Computed values

RPA+ on r2SCAN's orbitals run on α-quartz germanium dioxide, Vac_O⁰ defect, neutral (remark: this method missed its lab check) finished: formation energy with respect to 1/2 O2 in the gas phase = 3.59 eV
HSE06 run on Pb2(SO4)F2 (lead fluoride sulfate) in C2/c, H_i defect finished: transition level ε(+1/-1) measured from the VBM = 3.29 eV, transition level ε(+1/-1) measured down from the CBM = 1.76 eV
r2SCAN run on YbAuIn in P-62m, (10-10) surface, ending in YbAuIn over In finished: work function φ = 3.64 eV
HSE06 run on HfSiO4 (hafnium silicate) in I41/amd, N_O defect finished: total magnetisation (charge state +2) = 1 Bohr magnetons, total magnetisation (charge state 0) = 1 Bohr magnetons, total magnetisation (charge state -1) = 0 Bohr magnetons
r2SCAN run on GeSi3Y4(100) slab in Pmm2, terminated by Y2GeSi over Y2Si2 finished: work function φ = 3.17 eV
r2SCAN+rVV10 with HSE06 band edges run on 3R-molybdenum diselenide in R3m, Vac_Mo defect finished: transition level ε(-2/-3) measured from the VBM = 1.23 eV, transition level ε(-2/-3) measured down from the CBM = 0.18 eV
r2SCAN with HSE06 band edges run on BaHfO9Si3 in P-6c2, Al_Si defect (remark: further charges may be stable) finished: transition level ε(0/-1) measured from the VBM = 1.75 eV, transition level ε(0/-1) measured down from the CBM = 4.73 eV
r2SCAN+rVV10 with HSE06 band edges run on pyrite-type magnesium ditelluride, Vac_Te defect, optimal growth conditions for forming the defect finished: formation energy (EF = Eg/2) = 1.28 eV